Computed values

Crystal, Symmetry, Theory, Mean electron mass [m_e]
monoclinic InAlB2N4, "Pm, monoclinic", LDA, 0.41